Task: estimate the DD-r2SCAN + one-dimensional multiphonon theory with HSE06 coupling result for F on O's site next to interstitial H in monoclinic HfO2 (space group P21/c) (on the O site with 4 Hf neighbours at a mean 2.20 Å, net spin 1 μB at charge -1 and 0 μB at charge -2, in a metastable form at charge -1) (remark: it has rearranged away from the named sites; one charge is never the lowest (negative U); such values missed their lab check badly, and real capture can be far faster).
Answer: σ_n (direct multiphonon, 300 K, q = -1) 8.3e-16 cm²